First-principles data

InSb2Se2S2Cl (C2/m); HSE06; calculated direct band gap: 2.00 eV; calculated SOC-corrected band gap: 1.84 eV
PbSiF6 (P-1); r²SCAN+rVV10; density: 5.99 g/cm³; formation energy with respect to competing phases: 12 meV/atom; atomization energy per atom: 4.81 eV atom⁻¹
rutile PdO2; r²SCAN; mean atomic volume: 10.7 A^3/atom
BiGeO4 (I4_1/a); r²SCAN+rVV10; total magnetic moment per atom: 0.00 Bohr magnetons per atom
V3Na8KO3S9 (P2_1); HSE06; calculated E_gap: 2.95 eV
CoScBC (P4/nmm); PBEsol (remark: the magnetic order is undecided); total magnetic moment per atom: 0.00 Bohr magnetons per atom
magnesium cobalt oxide Mg15CoO16 (P4/mmm); r²SCAN+U; largest local moment: 2.59 Bohr magnetons; E(lowest non-FM order) − E(FM): -34 meV per magnetic atom
Ni-Be-Zn compound Ni3Be2Zn (P-3m1); r²SCAN; density: 7.34 g/cm³; formation energy with respect to competing phases: 84 meV/atom; atomization energy per atom: 4.15 eV atom⁻¹; DOS at the Fermi level: 0.42 per eV per atom
ScVCoB6 (P2/m); r²SCAN; total magnetic moment per atom: 0.00 Bohr magnetons per atom
CuSi2O5 (Pnma), temperature: 300; HSE06 (remark: without scattering by spins); largest principal value of the lattice thermal conductivity tensor at 300 K (HSE06, phonon BTE): 6.33 W m⁻¹ K⁻¹; direction-averaged LTC in the isotopically pure limit at 300 K (phonon BTE at the HSE06 level): 3.44 W m⁻¹ K⁻¹; phonon thermal conductivity along a at 300 K from the BTE with HSE06 force constants: 1.12 W m⁻¹ K⁻¹; κ_lat along the b axis at 300 K from the phonon Boltzmann equation in HSE06: 6.33 W m⁻¹ K⁻¹; BTE-predicted c-direction phonon thermal conductivity κph at 300 K in HSE06: 2.71 W m⁻¹ K⁻¹
ScSb3Te6 (R-3m); HSE06+D3; total magnetic moment per atom: 0.00 Bohr magnetons per atom
AlSiCN (P3m1), temperature: 300; Boltzmann equation in r²SCAN; direction-averaged lattice contribution to the thermal conductivity at 300 K from Boltzmann transport theory at the r2SCAN level: 294.91 W m⁻¹ K⁻¹; lattice thermal conductivity along the least conductive direction at 300 K (r2SCAN): 233.3 W m⁻¹ K⁻¹; ratio of largest to smallest principal lattice thermal conductivity at 300 K from the phonon Boltzmann equation at the r²SCAN level: 1.40; average phonon linewidth-to-frequency ratio at 300 K from the Boltzmann transport equation with r2SCAN: 0.18 %; relative coherence contribution to the lattice thermal conductivity at 300 K (BTE, r2SCAN): 0.03 %